DFT results

Within optB88-vdW on rev-vdW-DF2 geometries, an ordered monolayer of the thiol C11H24S (R-SH → RS* + ½ H2, R = undecyl) on pristine Co(0001) (areal density 3.81 nm⁻², 1-molecule supercell) (remark: not checked against measurements; uncertain by about 0.2 μB) is found to have an adsorption-induced change in the spin magnetic moment of the ferromagnetic slab of -0.5 μB per molecule.